| formula | space group | system | functional | remark | result |
|---|---|---|---|---|---|
| Pd5HgP | P4/mmm | r2SCAN structure | PBEsol + Boltzmann transport with a constant relaxation time | the same calculation in r2SCAN missed its lab check on Hall coefficients for a constant mean free path; the mean Hall coefficient's sign depends on the scattering that is assumed | 295 K ordinary Hall coeff. (low field, B along a, − for electrons, + for holes) 0.136 ×10⁻¹⁰ m³/C; RH (ordinary, B → 0, B ∥ c, T = 295 K, negative if electron-like) -1.85 ×10⁻¹⁰ m³/C; orientationally averaged weak-field ordinary Hall coefficient at 295 K -0.527 ×10⁻¹⁰ m³/C |
| Si–O bond cleavage in Si(OSiH3)(OH)2-OH (a cluster model of SiO2) by HF in aqueous solution | - | 3 additional explicit H₂O, etchant at 1 mol L⁻¹, associative reaction path | ωB97M-V/C-PCM//B3LYP-D4 | this method missed its lab check | Gibbs free energy of the reactant complex relative to the separated reactants at 25 °C 18.2 kJ mol⁻¹; Gibbs free energy of the first transition state (Si-F bond formation and 2 H transfers) relative to the separated reactants at 25 °C 68.0 kJ mol⁻¹; free energy of intermediate 1 (adduct) at 25 °C with respect to the separated reactants 47.2 kJ mol⁻¹; free energy of the hydrogen-transfer transition state TS2 with respect to the isolated reactants at 25 °C 54.1 kJ mol⁻¹; free energy of intermediate 2 (an adduct) with respect to the isolated reactants at 25 °C 17.8 kJ mol⁻¹; G(INT3, adduct) − G(separated reactants) at 25 °C 19.9 kJ mol⁻¹ |
| an adlayer of atomic I on Hf/N-terminated HfN(100) | - | 1.03 nm² cell | RPBE//rev-vdW-DF2 | not checked against measurements; the program warned about an electronic state | integral formation energy per adsorbate at 7.8 nm⁻², referred to gaseous I2 -1.44 eV |
| one N2 molecule on free-standing nanoporous graphene (one C6 ring removed, 6 pore-edge C atoms replaced by O) | - | at the transition state for permeation | r2SCAN+rVV10 | - | pore dilation (average lateral displacement of the closest sheet atoms away from the guest species) 0.01 Å; maximum displacement of the membrane atoms 0.01 Å; substrate deformation energy 0.01 eV; total spin moment Ms 0.00 μ_B |